Simulation summary

Calculations on the reaction SiH3CH3* → CH3* + SiH3* on Si-terminated C54-TiSi2(111) precovered with 1.7 C6H6 per nm² (1.82 nm² cell) with harmonic transition-state theory on r2SCAN+rVV10//rev-vdW-DF2 (remark: the same calculation in rev-vdW-DF2 missed its lab check on clean surfaces' barriers) yield a base-10 logarithm of the per-site reverse rate constant in s⁻¹ at 300 °C and unit coverages of 5.8 and a log10 of the reactive uptake coefficient at 300 °C, excluding site blocking by the layer of -7.2.
Calculations on vacancy-mediated silicon diffusion in molybdenum phosphide (space group P-6m2, No. 187) (on P's site, paired with a vacancy of P, rich limits set by the pure elements or spontaneous vacancies, ignoring other compounds) with optB86b-vdW on r2SCAN geometries (remark: the same calculation in r2SCAN missed its lab check; diffusion in real samples may be far faster) yield an Ea for diffusion, equilibrium cv, Mo-rich of 3.69 eV and an Ea for diffusion, equilibrium cv, P-rich of 5.06 eV.
With r2SCAN on HSE06 geometries, we obtain for Ir on Si's site in 3C-SiC (space group F-43m) (3C polytype, charge 0, spin 1/2, about Cs symmetry, nucleus: C with 4 Si at 1.88 to 1.89 Å, 4.77 Å from the atom with the most spin, mean of 2 alike, the 4th highest in isotropic coupling's size of 4 such) (remark: probably depends on the cell's size; in a test radical the isotropic part was over 25% off the all-electron value) a carbon-13 contact hyperfine coupling of 11.0 MHz and a dipolar ¹³C hyperfine coupling constant T (A∥ = a_iso + 2T) of 0.60 MHz.
With r2SCAN with half a core hole, we obtain for an O atom (neighbours Zn at 1.92 Å (which has 4 O), Zn at 2.00 Å (5 O), In at 2.09 Å (5 O), Zn at 2.16 Å (6 O)) in amorphous In-Zn oxide (In:Zn = 1:1) (defect-free, quenched sample 6, 1 eV broadening, energy scale calibrated to ZnO's measured peak) (remark: not checked against measurements; a learned potential made the glass) an O K-edge σ_abs at peak 1 of 2 of 1.04 Mb and a cross section at the 2nd of 2 maxima in the O K-edge NEXAFS of 1.17 Mb.